Computed values

Crystal, Symmetry, System, Method, Remark, Ionization potential [eV]
monoclinic S₃TeW₂, "C2/m, no. 12", "two-dimensional structure, 1L", r2SCAN+D3(BJ), doubtful, 6.00